{"compound": "orthorhombic Hg2Cd3Se4Te", "space_group": "Imm2", "system": "under biaxial strain of -2% in the (100) plane", "method": "DFT (r2SCAN)", "volume [Å³ per atom]": 30}
{"compound": "cubic Pt-Sn compound Pt3Sn", "space_group": "Fm-3m", "method": "hybrid DFT (HSE06)", "theoretical band gap [eV]": 0.0}